Calculations on Zn5NiO6 in C2/m (+4.5% shear strain between [100] and [010]) with r2SCAN meta-GGA yield a net magnetic moment of 0.17 μB per atom.